{"formula": "Ba3Ta2O8", "sg": "No. 166", "case": "gap: HSE06, wavelength: 420, thickness: 500", "xc": "r²SCAN with independent particles and HSE06's gap, at 420 nm", "refractive index at 420 nm, if that lies below the direct gap": 1.938, "birefringence at 420 nm, if that lies below the direct gap": 0.021}